the gas-phase reaction [Y(iBu)3]2 → 2 Y(iBu)3 was studied in a collision-limit estimate on r2SCAN-D4//PBE0-D3(BJ) (remark: not checked against measurements), where its log10 of the upper limit to the high-pressure-limit rate constant (s⁻¹) at 200 °C equals -0.4, its log10 of the upper limit to the high-pressure-limit rate constant (s⁻¹) at 300 °C equals 3.3 and its log10 of the upper limit to the high-pressure-limit rate constant (s⁻¹) at 400 °C equals 6.0. the gas-phase reaction SnMe3(NH2) → SnMe2(NH2) + Me was studied in a collision-limit estimate on ωB97M(2)//PBE0-D3(BJ) (remark: not checked against measurements), where its log10 of the upper limit to the high-pressure-limit rate constant (s⁻¹) at 200 °C equals -13.7, its log10 of the upper limit to the high-pressure-limit rate constant (s⁻¹) at 300 °C equals -8.2 and its log10 of the upper limit to the high-pressure-limit rate constant (s⁻¹) at 400 °C equals -4.3.